Computed values

intermetallic TiOs2Sn (Fm-3m) / PBEsol / lowest optical-branch frequency at the BZ center (negative for an imaginary mode): 174.6 1/cm
intermetallic Nb2Sn (Cmmm), on the lattice of Hf2Sn / r2SCAN / lowest optical-branch frequency at the BZ center (negative for an imaginary mode): 74.84 1/cm
potassium lutetium iron oxide KLu2FeO6 (R-3) / PBEsol / lowest optical-branch frequency at the BZ center (negative for an imaginary mode): 69.61 1/cm
monoclinic wolframite-type copper tungstate, +3% biaxial strain in the (010) plane, other dimensions held / PBEsol (remark: not the ground state) / lowest optical-branch frequency at the BZ center (negative for an imaginary mode): 79.74 1/cm
Be3MgS2Se2 (R3m) / SevenNet-l3i5 (machine-learned potential) / lowest optical-branch frequency at the BZ center (negative for an imaginary mode): 46.04 1/cm
MAX-phase V2GaC, +1.2% uniaxial strain along [11-20] / PET-OMat-S (machine-learned potential) / lowest optical-branch frequency at the BZ center (negative for an imaginary mode): 100.9 1/cm
W3Mn (Fm-3m) / r2SCAN / lowest optical-branch frequency at the BZ center (negative for an imaginary mode): 159.4 1/cm
intermetallic HfTiAg4Al2 (P-6m2) / PET-OMat-S (machine-learned potential) / lowest optical-branch frequency at the BZ center (negative for an imaginary mode): 44.07 1/cm
strontium platinum phosphide SrPtP2 (P2/m), on the lattice of SrPtAs2 / r2SCAN / lowest optical-branch frequency at the BZ center (negative for an imaginary mode): 78.19 1/cm
intermetallic Mg3Er (Fm-3m) / SOGGA / lowest optical-branch frequency at the BZ center (negative for an imaginary mode): 158.3 1/cm
Ga4SiO8 (C2/m), +4.5% biaxial strain in the (001) plane / r2SCAN / lowest optical-branch frequency at the BZ center (negative for an imaginary mode): -77.28 1/cm / average electronic part of the relative permittivity: 3.600 / mean long-wavelength refractive index: 1.897
barium aluminum arsenide BaAl2As2 (R-3m) / PET-OMat-S (machine-learned potential) / lowest optical-branch frequency at the BZ center (negative for an imaginary mode): 83.58 1/cm